According to HSE, a (100) slab of tetragonal BaCaSb in P4/nmm, no. 129 (film thickness 12.3 Å) has a WF of 2.69 eV.
According to r²SCAN, the (010) surface of TaNiP in Pnma (7.1 Å film) has a WF of 4.52 eV.
According to HSE, a (11-20) slab of trigonal NiAl5 in P-3m1, no. 164 (film thickness 7.0 Å) has a WF of 4.20 eV.
According to r²SCAN, a (110) slab of tetragonal Sn4BiTe5 in I4/m, no. 87 (film thickness 14.1 Å) has a WF of 3.78 eV.